r2SCAN run on non-crystalline Al0.46Ca0.25B0.19Si0.1O1.42 (remark: a learned potential made the glass) finished: static dielectric constant ε0 = 8.77
r2SCAN run on amorphous Pb46W40Te14 oxide (remark: a learned potential made the glass) finished: static dielectric constant ε0 = 20.4